compound	space group	case	method	remark	result
ordered Sr₀.₅Ca₀.₅Al₂O₄	Imm2	F_O (site 1 of 3), 1 in 24	HSE06	doubtful: it includes the strain energy of another functional's geometry	substitution energy 2.70 eV
KIn₂ClBr₂	I4/mmm	V_Br×, 30-atom cell	HSE06	-	calculated widest gap near the Fermi level 1.995 eV; calculated gap between filled and empty levels 0.000 eV